Calculated properties

r2SCAN ΔSCF on r2SCAN+rVV10 geometries predicts that an N atom (in C7H13N2Ti; bonded to 2 C and Ti; accepting an H bond from N) of the adsorbed product of the step N-Ti(C5H5)(NMe2)2* + NH3 → N-Ti(C5H5)(NH2)(NMe2)* + HNMe2 (earlier: TiCp(NMe2)3 binds at N-H and loses NMe2 as HNMe2) on NH-terminated TiN(111) (1 ML of NH on the sites of the next N layer) (adsorption density 1.08 nm⁻²) (remark: its lab check passed, but had no case like this; an idealized termination; the product may have lower forms) has an initial-state term of ΔE_B(N 1s) relative to the substrate line of 0.01 eV.
r2SCAN+rVV10//rev-vdW-DF2 predicts that the reaction Sc(Me-amd)Cp2* → Sc(Me-amd)(Cp)* + (Cp)* on Al/Sc-terminated Al3Sc(111) precovered with 2.0 (Cp) per nm² (2.03 nm² cell, Me-amd: N,N'-dimethylacetamidinate) (remark: the same calculation in rev-vdW-DF2 missed its lab check on clean surfaces' barriers; the path may rise further; only an estimate, as no saddle converged) has an energy barrier for the surface reaction from the adsorbed initial state of 0.75 eV.
HSE06 hybrid DFT predicts that Ga-site Zn in beta-Ga2O3 (space group C2/m) (4-fold O-coordinated Ga site, mean distance 1.84 Å, total magnetic moment 2 μB for q = +1 and 1 μB for q = 0, metastable configuration for q = 0) (remark: the carrier changes its orbital on the way; the host also self-traps holes; from an extrapolated curve; such barriers missed their lab check, and real ones can be far lower) has a classical hole-capture energy barrier from the crossing of the configuration-coordinate curves, initial charge 0 of 0.03 eV and a Marcus hole-capture barrier, q = 0 of 0.05 eV.
PBEsol on HSE06 geometries predicts that the C–La complex (C_O–La_Hf) in m-HfO2 (charge +2, spin 1/2, on the O site with 3 Hf at a mean 2.08 Å, about C1 symmetry, nucleus: O with 1 C at 1.40 Å and 3 Hf at 2.22 to 2.39 Å, 1.4 Å from the atom with the most spin) has a ¹⁷O A_iso of -9.71 MHz, an axial component of the ¹⁷O hyperfine tensor, (A∥ − A_iso)/2 of -18.0 MHz, a quadrupolar coupling constant χ of oxygen-17 of -6.27 MHz and a spin-up minus spin-down electron count in the atom's Voronoi cell of 0.107 electrons.
DFT-LDA predicts that wurtzite ZnO doped with Y (4.17% of cation sites), charge-compensated by cation vacancies (2.08% of cation sites) (fully relaxed Zn45Y2O48 supercell, one special quasi-random structure) (remark: not checked against measurements) has a thickness coupling coefficient kt² of 8.6 %.
PW6B95-D3(BJ)//ωB97X-D3(BJ) predicts that the gas-phase protolysis W((CH3)3CN)2(N(CH3)2)2 + CH3OH → W((CH3)3CN)2(N(CH3)2)(CH3O) + HN(CH3)2 (remark: the same calculation in ωB97M-V missed its lab check on transition metals' reaction enthalpies) has a reaction enthalpy ΔH_r (298 K) of -26.0 kJ/mol.
RPBE at r2SCAN's lattice predicts that the Mg–H complex (Mg_B–H_i) in c-BN (charge -2, Cs symmetry, local vibrational mode: the highest of 3, mainly a stretch of B-H) (remark: rough, as the stretch pulls hard on its neighbours) has a vibrational frequency in the harmonic approximation of 2678 cm-1.
r2SCAN meta-GGA gives H on N's site at the threading mixed (a+c) dislocation in AlN (space group P63mc) (Burgers vector 1/3⟨11-23⟩, line along [0001], glide plane (1-100), lowest core structure found, one defect per 10.0 Å of line) a distance between hydrogen and its closest atom in the bulk, charge +2 of 2.02 angstrom and a Lowdin charge of H, bulk defect in charge state +2 of -0.23 e.
HSE06 on r2SCAN geometries predicts that P-doped ZnO (P63mc, 6.25% of Zn sites substituted, 2.6×10²¹ cm⁻³) (neutral dopant array, unrelaxed cell (undoped r2SCAN lattice), site symmetry m, SOC off) (remark: not checked against measurements; one dopant per cell can't show mixed charge states) has a number of conduction electrons per impurity atom of 1.
PBEsol+SOC + Landauer transport predicts that Ta segregated to the Σ3 (112)[1-10] coherent twin STGB in body-centred cubic W (W-site substitution, solute areal density 1.36 nm⁻²) (remark: the same calculation in r2SCAN missed its lab check on pure metals' clean boundaries; the solute hardly binds there; the solute's site lies off the boundary plane; may not be converged) has a segregation-induced change in GB specific resistance of 0.040 fΩ m², a specific resistance of 1.23 fΩ m², a mean electron reflection probability of 49.0 % and an area-normalized Landauer conductance of 0.3989 ×10¹⁵ S/m².
HSE06 hybrid DFT predicts that Ga on As's site next to Si on As's site in zinc-blende GaAs (space group F-43m) (charge +1, spin 1, about Cs symmetry, nucleus: As with 4 Ga at 2.43 to 2.47 Å, 4.03 Å from the atom with the most spin, mean of 2 alike) (remark: the ground state is unsure; the isotropic part lacks core polarization; in a test radical the isotropic part was over 25% off the all-electron value) has a smallest-magnitude principal value of the ⁷⁵As hyperfine tensor of 2.45 MHz, an intermediate-magnitude principal value of the ⁷⁵As hyperfine tensor of 3.83 MHz and a largest-magnitude principal value of the ⁷⁵As hyperfine tensor of 30.3 MHz.
r2SCAN meta-GGA predicts that an O atom (bonded to 3 Ga; 2.24 Å from the defect) at interstitial H (charge -1; as a hydroxyl; nearest metals Zn at 2.7 Å, Ga at 2.7 Å, Ga at 2.9 Å, In at 2.9 Å and Ga at 3.2 Å) in amorphous In-Ga-Zn oxide (In:Ga:Zn = 1:3:2) (remark: not checked against measurements; a learned potential made the glass; metals trap two of the electrons, and in HSE06 such forms are almost never as stable as charge +1; without the cell's charged background, about 0.2 eV higher per unit of positive charge; with the core hole its sign may differ) has an initial-state O 1s core-level binding energy shift relative to the O average in the defect-free film of -0.23 eV and an O 1s BE shift (initial state only, same atom, defective minus pristine) of 0.10 eV.
HSE06 on r2SCAN geometries predicts that a Ga atom (with a share of the trapped electrons; neighbours O at 1.86, 1.88 and 1.96 Å; nearest metal In at 2.78 Å; 1.81 Å from the defect) at an O vacancy (charge 0; the missing O was bonded to 2 In and 1 Ga; nearest metals In at 1.7 Å, Ga at 1.8 Å, In at 2.6 Å, Zn at 3.7 Å and Ga at 3.8 Å) in amorphous In-Ga-Zn oxide (In:Ga:Zn = 10:1:1) (remark: such values missed their lab check; a learned potential made the glass) has a ⁷¹Ga quadrupolar coupling constant C_Q of 16.9 MHz and an asymmetry η_Q of the quadrupole coupling tensor of 0.44.
DLPNO-CCSD(T)/CBS//B3LYP-D4 plus ωB97M-V/SMD solvation gives the aqueous cleavage of the Si-Si bond of SiH(SiH3)2-SiH3 (a cluster model of silicon) by HF2⁻ (no further explicit waters, etchant at 1 mol/L, direct path with no adduct) (remark: this method missed its lab check; B3LYP-D4 and ωB97M-V disagree, so the saddle may be misplaced; a lower path may exist; with so few waters the barrier may be far off) a largest free energy barrier at 25 °C measured from the reactants or any preceding minimum of 92.3 kJ/mol and a log10 of the Eyring rate constant per bond (s⁻¹) at 25 °C and 1 M etchant of -3.4.
LAK + Landauer transport predicts that Si at the Σ19 (331)[1-10] symmetric-tilt GB of fcc Cu (Cu-site substitution, solute areal density 3.59 nm⁻²) (remark: the same calculation in r2SCAN missed its lab check on pure metals' clean boundaries; may not be converged) has a segregation-induced change in GB specific resistance of 0.124 fΩ m², a specific resistance of 0.387 fΩ m², a mean electron reflection probability of 30.9 % and an area-normalized Landauer conductance of 0.7981 ×10¹⁵ S/m².
r2SCAN with a full core hole predicts that an O atom (neighbours Ga at 1.94 Å (which has 5 O), In at 2.13 Å (6 O), In at 2.23 Å (6 O), In at 2.27 Å (6 O)) in amorphous In-Ga mixed oxide with a molar In-to-Ga ratio of 2:1 (sample 3, generated by quenching, no defect introduced, smeared by 1 eV, energy axis anchored to the peak position measured for ZnO) (remark: such values missed their lab check; a learned potential made the glass) has a rising-edge energy at 0.25 Mb in the O K-edge absorption spectrum of 532.07 eV, an O K-edge XAS centroid (528–548 eV) of 538.40 eV, an oxygen K-edge absorption peak energy (1st of 2 peaks) of 534.0 eV and a position of the 2nd of 2 oxygen K-edge absorption peaks of 539.8 eV.